Computed values

At the DFT (r2SCAN) level, SiO2 (P3121) (α-quartz structure, in tension along [10-10], other stresses relaxed) (remark: not checked against measurements; another distortion may set in much earlier; the crystal gives way abruptly) shows a critical engineering strain ε$_c$ at peak tensile stress of 43.8 %. At the LAK on r2SCAN geometries level, SiGe (F-43m) at a substitutional B doping level of 3.7×10²⁰ cm⁻³ (Si-site dopant fraction x = 1.56%) (ordered alloy, neutral dopants in a periodic supercell, undoped r2SCAN lattice parameters, without SOC) (remark: the same calculation in HSE06 missed its lab check) shows a calculated change in the gap between the host-like VBM and CBM on doping of -0.011 eV. At the transition-state theory on rev-vdW-DF2//r2SCAN+rVV10 level, the reaction O-H* + Ru(EtCp)2 → O-Ru(EtCp)* + EtCpH (Ru(EtCp)2 = bis(ethylcyclopentadienyl)ruthenium) at a full inhibitor layer of acetic acid (bound by AcOH + OH* → C2H3O2* + H2O; 5.4 per nm²), less one molecule per cell, on amorphous Al$_2$O$_3$ with 7.2 OH/nm² (supercell area 1.11 nm², p$_{gas}$ = 10 Pa) (remark: not checked against measurements; from a constrained structure, not a true saddle; one patch of a glass that a learned potential made; the reference layer relaxed to a lower form; the slab has a lower form; with estimated vibrations) shows a log₁₀ of the net reaction rate per surface site (s⁻¹) at 150 °C, side reactions ignored of -25.6, a log₁₀ of the net reaction rate per surface site (s⁻¹) at 250 °C, side reactions ignored of -21.2 and a log₁₀ of the net reaction rate per surface site (s⁻¹) at 350 °C, side reactions ignored of -18.2. According to r2SCAN+rVV10, an antipolar Pbca Hf$_{0.5}$Zr$_{0.5}$O$_2$ (100) slab in vacuum (6 cation layers) (indices for lattice parameters 10.0, 5.2 and 5.1 Å, cation planes alternately Hf and Zr, 2×1 slab, pristine surfaces) (remark: not checked against measurements) has a σ$_{surf}$ along the 10.13 Å cell vector (tension-positive convention) of -1.36 N/m, a surface stress f$_⊥$ (perpendicular to the 10.13 Å cell edge, positive for tension) of 0.36 N/m and a shear surface stress abs(f$_{12}$) (axis 1 along the 10.13 Å lattice vector) of 0.00 N/m. At the DFT (r2SCAN) level, substitutional B on the Al site at the (10$\bar{1}$0) IDB* in aluminum nitride (AlN) (P6$_3$mc) (q = 0) shows a QTAIM charge of B in the site adjacent to the fault plane of 2.19 e, a d$_{min}$(B–X) at the site nearest the fault plane, X = any neighboring atom of 1.646 Å, a QTAIM charge of B at a site remote from the fault of 2.18 e, a nearest-neighbor distance of B far from the fault of 1.658 Å and a defect relaxation volume away from the fault, in the bulk-like region of -10.0 Å3. At the RPBE//rev-vdW-DF2 level, SiN(CH$_3$)$_2$* on mixed Ru/Si-terminated RuSi(110) (CsCl structure) (remark: the same calculation in rev-vdW-DF2 missed its lab check) shows an energy of formation from CH$_4$(g), NH$_3$(g), SiH$_4$(g) and H$_2$(g) of 1.40 eV. According to hybrid DFT (HSE06), a defect pair of a missing lanthanum atom and nitrogen on the oxygen site in hexagonal lanthanum oxide (P$\bar{3}$m1) (charge +1, spin 1/2, on the O site with 4 La at a mean 2.39 Å, about C1 symmetry, nucleus: La with 6 O at 2.34 to 2.56 Å and 1 N at 3.26 Å, 3.26 Å from the atom with the most spin) has a ∫(ρ↑ − ρ↓) dV over the atom's Voronoi cell of 0.002 electrons, a d-projected spin magnetization within the atom's PAW sphere of 0.001 electrons and a f-projected spin magnetization within the atom's PAW sphere of 0.001 electrons. At the DFT (r2SCAN) level, an extra Re atom in amorphous Ta4N5 (relaxed from the largest voids, mean over sites) (remark: a learned potential made the glass) shows a Bader effective charge of Re at its stable site, positive for electron loss of 0.26 e, an atomic volume of Re at its relaxed site from Bader analysis of 16.9 Å3, a magnetic moment of Re at its equilibrium site of 0.0 μ_B and a relaxed NN distance around Re of 2.04 Å.